First-principles data

When chlorine interstitial migration in Ta2AlC [#194] (in the slowest direction, along [001]) is calculated with r2SCAN+rVV10 + harmonic transition-state theory on rescaled r2SCAN geometries and vibrations (remark: not checked against measurements), the log10 diffusivity (m²/s, T = 100 °C) is -94.2, the log10 diffusivity (m²/s, T = 400 °C) is -54.7, the log10 diffusivity (m²/s, T = 800 °C) is -36.5, the diffusion activation energy Q (from the slope of the Arrhenius plot at 400 °C) is 6.55 eV and the common logarithm of the diffusion frequency factor D₀ in m²/s at 400 °C is -5.7.
When phosphorus interstitial migration in TaN [#189] (at rest P takes a site of N and pushes that atom out, in the fastest direction, along [001]) is calculated with PBEsol + harmonic transition-state theory on rescaled r2SCAN geometries and vibrations (remark: not checked against measurements; the small cell strains the interstitial, raising its energy; the small cell strains the saddle, raising its energy; one saddle of the network is mostly a move of host atoms, with an assumed prefactor; a lower path may have been missed; most of the impurity would be trapped at vacancies, so a measured diffusivity would be lower), the log10 diffusivity (m²/s, T = 100 °C) is -70.2, the log10 diffusivity (m²/s, T = 400 °C) is -42.2, the log10 diffusivity (m²/s, T = 800 °C) is -29.2, the diffusion activation energy Q (from the slope of the Arrhenius plot at 400 °C) is 4.65 eV and the common logarithm of the diffusion frequency factor D₀ in m²/s at 400 °C is -7.3.
When an extra Br atom in amorphous Ti42Si8N50 (mean over cells, no tunneling) is calculated with RPBE + harmonic transition-state theory on rescaled r2SCAN geometries and vibrations (remark: not checked against measurements; the glass itself settled at a site, which makes this unsure; a most stable site has a host atom moved to another place, and a lower one may have been missed; an unconverged hop may be higher; leaves out a cell with no converged saddle; for H in metallic glasses such barriers are mostly above the measured ones; a learned potential made the glass; may be off by several orders of magnitude), the base-10 logarithm of the diffusivity in m²/s at 25 °C is -81.4, the base-10 logarithm of the diffusivity in m²/s at 100 °C is -66.4 and the base-10 logarithm of the diffusivity in m²/s at 400 °C is -40.0.
When an added hydrogen atom in amorphous Ta50C25N25 (mean over cells, no tunneling) is calculated with RPBE + harmonic transition-state theory on rescaled r2SCAN geometries and vibrations (remark: not checked against measurements; the chain of hops may not join up in DFT; a cell of the glass isn't fully settled; the settled glass's own saddles weren't calculated, which makes the barrier unsure; for H in metallic glasses such barriers are mostly above the measured ones; a learned potential made the glass; may be off by several orders of magnitude), the base-10 logarithm of the diffusivity in m²/s at 25 °C is -30.9, the base-10 logarithm of the diffusivity in m²/s at 100 °C is -26.0 and the base-10 logarithm of the diffusivity in m²/s at 400 °C is -17.2.
When an extra O atom in amorphous WN (mean over cells, no tunneling) is calculated with RPBE + harmonic transition-state theory on rescaled r2SCAN geometries and vibrations (remark: not checked against measurements; one hop may have a higher saddle; an unconverged hop may be higher; mostly host atoms move at a saddle, so the prefactor is poor; leaves out a cell with no converged saddle; for H in metallic glasses such barriers are mostly above the measured ones; a learned potential made the glass; may be off by several orders of magnitude), the base-10 logarithm of the diffusivity in m²/s at 25 °C is -46.5, the base-10 logarithm of the diffusivity in m²/s at 100 °C is -38.5 and the base-10 logarithm of the diffusivity in m²/s at 400 °C is -24.3.
We ran PBEsol + harmonic transition-state theory on rescaled r2SCAN geometries and vibrations on nitrogen interstitial migration in Ni2Al3 [#164] (in the slowest direction, along [001]) (remark: not checked against measurements; the lowest interstitial has a host atom off its site, which may take a high barrier to reach; in the undisturbed crystal it would dissolve less, bind to vacancies more strongly and perhaps move faster; the barrier within one plane is at rougher settings; one hop wasn't confirmed by a DFT saddle, so a barrier may be higher; reaching this path from the most stable site may cost more) and found that its log10 diffusivity (m²/s, T = 100 °C) is -31.8, its log10 diffusivity (m²/s, T = 400 °C) is -20.5, its log10 diffusivity (m²/s, T = 800 °C) is -15.3, its diffusion activation energy Q (from the slope of the Arrhenius plot at 400 °C) is 1.87 eV and its common logarithm of the diffusion frequency factor D₀ in m²/s at 400 °C is -6.5.
When chlorine interstitial migration in IrO2 [#136] (at rest Cl takes a site of O and pushes that atom out, in the fastest direction, along [001]) is calculated with PBEsol + harmonic transition-state theory on rescaled r2SCAN geometries and vibrations (remark: not checked against measurements; one saddle of the network is mostly a move of host atoms, with an assumed prefactor; an unconverged hop may be higher; a lower path may have been missed; most of the impurity would be trapped at vacancies, so a measured diffusivity would be lower; reaching this path from the most stable site may cost more), the log10 diffusivity (m²/s, T = 100 °C) is -9.1, the log10 diffusivity (m²/s, T = 400 °C) is -8.5, the log10 diffusivity (m²/s, T = 800 °C) is -8.2, the diffusion activation energy Q (from the slope of the Arrhenius plot at 400 °C) is 0.11 eV and the common logarithm of the diffusion frequency factor D₀ in m²/s at 400 °C is -7.7.
We ran r2SCAN+rVV10 + harmonic transition-state theory on rescaled r2SCAN geometries and vibrations on helium interstitial migration in WSi2 [#139] (in the fastest direction, within the (001) plane) (remark: not checked against measurements; most of the impurity would be trapped at vacancies, so a measured diffusivity would be lower) and found that its log10 diffusivity (m²/s, T = 100 °C) is -13.4, its log10 diffusivity (m²/s, T = 400 °C) is -10.0, its log10 diffusivity (m²/s, T = 800 °C) is -8.5, its diffusion activation energy Q (from the slope of the Arrhenius plot at 400 °C) is 0.56 eV and its common logarithm of the diffusion frequency factor D₀ in m²/s at 400 °C is -5.8.
We ran r2SCAN+rVV10 + harmonic transition-state theory on rescaled r2SCAN geometries and vibrations on oxygen interstitial migration in NiSi [#62] (in the slowest direction, along [100]) (remark: not checked against measurements) and found that its log10 diffusivity (m²/s, T = 100 °C) is -18.5, its log10 diffusivity (m²/s, T = 400 °C) is -13.1, its log10 diffusivity (m²/s, T = 800 °C) is -10.7, its diffusion activation energy Q (from the slope of the Arrhenius plot at 400 °C) is 0.89 eV and its common logarithm of the diffusion frequency factor D₀ in m²/s at 400 °C is -6.4.
We ran RPBE + harmonic transition-state theory on rescaled r2SCAN geometries and vibrations on bromine interstitial migration in TiAl3 [#139] (at rest Br takes a site of Al and pushes that atom out, in the slowest direction, along [001]) (remark: not checked against measurements; one saddle of the network is mostly a move of host atoms, with an assumed prefactor; most of the impurity would be trapped at vacancies, so a measured diffusivity would be lower) and found that its log10 diffusivity (m²/s, T = 100 °C) is -23.2, its log10 diffusivity (m²/s, T = 400 °C) is -16.3, its log10 diffusivity (m²/s, T = 800 °C) is -13.1, its diffusion activation energy Q (from the slope of the Arrhenius plot at 400 °C) is 1.13 eV and its common logarithm of the diffusion frequency factor D₀ in m²/s at 400 °C is -7.8.
We ran r2SCAN + harmonic transition-state theory on He migration by the interstitial mechanism in Ni3Si [Pm-3m] (remark: not checked against measurements; most of the impurity would be trapped at vacancies, so a measured diffusivity would be lower) and found that its log10 diffusivity (m²/s, T = 100 °C) is -12.2, its log10 diffusivity (m²/s, T = 400 °C) is -9.4, its log10 diffusivity (m²/s, T = 800 °C) is -8.1, its diffusion activation energy Q (from the slope of the Arrhenius plot at 400 °C) is 0.47 eV and its common logarithm of the diffusion frequency factor D₀ in m²/s at 400 °C is -5.9.
We ran PBEsol + harmonic transition-state theory on rescaled r2SCAN geometries and vibrations on nitrogen interstitial migration in Ta2C [#164] (in the slowest direction, along [001]) (remark: not checked against measurements; one saddle of the network is mostly a move of host atoms, with an assumed prefactor) and found that its log10 diffusivity (m²/s, T = 100 °C) is -58.1, its log10 diffusivity (m²/s, T = 400 °C) is -34.6, its log10 diffusivity (m²/s, T = 800 °C) is -23.7, its diffusion activation energy Q (from the slope of the Arrhenius plot at 400 °C) is 3.91 eV and its common logarithm of the diffusion frequency factor D₀ in m²/s at 400 °C is -5.4.
We ran r2SCAN + harmonic transition-state theory on B migration by the interstitial mechanism in WC [P-6m2] (on the way B takes a site of C and pushes that atom out, in the fastest direction, within the (001) plane) (remark: not checked against measurements; a lower path may have been missed) and found that its log10 diffusivity (m²/s, T = 100 °C) is -67.1, its log10 diffusivity (m²/s, T = 400 °C) is -39.9, its log10 diffusivity (m²/s, T = 800 °C) is -27.2, its diffusion activation energy Q (from the slope of the Arrhenius plot at 400 °C) is 4.53 eV and its common logarithm of the diffusion frequency factor D₀ in m²/s at 400 °C is -6.0.
We ran r2SCAN+rVV10 + harmonic transition-state theory on rescaled r2SCAN geometries and vibrations on boron interstitial migration in VSi2 [#180] (in the fastest direction, along [001]) (remark: not checked against measurements; most of the impurity would be trapped at vacancies, so a measured diffusivity would be lower; reaching this path from the most stable site may cost more) and found that its log10 diffusivity (m²/s, T = 100 °C) is -38.6, its log10 diffusivity (m²/s, T = 400 °C) is -23.9, its log10 diffusivity (m²/s, T = 800 °C) is -17.1, its diffusion activation energy Q (from the slope of the Arrhenius plot at 400 °C) is 2.44 eV and its common logarithm of the diffusion frequency factor D₀ in m²/s at 400 °C is -5.7.
We ran PBEsol + harmonic transition-state theory on rescaled r2SCAN geometries and vibrations on boron interstitial migration in Ta [#136] (in the fastest direction, within the (001) plane) (remark: the same calculation in r2SCAN missed its lab check on diffusivities) and found that its log10 diffusivity (m²/s, T = 100 °C) is -20.5, its log10 diffusivity (m²/s, T = 400 °C) is -13.8, its log10 diffusivity (m²/s, T = 800 °C) is -10.8, its diffusion activation energy Q (from the slope of the Arrhenius plot at 400 °C) is 1.11 eV and its common logarithm of the diffusion frequency factor D₀ in m²/s at 400 °C is -5.6.
When nitrogen interstitial migration in V2AlC [#194] (in the fastest direction, within the (001) plane) is calculated with RPBE + harmonic transition-state theory on rescaled r2SCAN geometries and vibrations (remark: not checked against measurements; one saddle of the network is mostly a move of host atoms, with an assumed prefactor; most of the impurity would be trapped at vacancies, so a measured diffusivity would be lower), the log10 diffusivity (m²/s, T = 100 °C) is -31.0, the log10 diffusivity (m²/s, T = 400 °C) is -19.8, the log10 diffusivity (m²/s, T = 800 °C) is -14.6, the diffusion activation energy Q (from the slope of the Arrhenius plot at 400 °C) is 1.86 eV and the common logarithm of the diffusion frequency factor D₀ in m²/s at 400 °C is -5.9.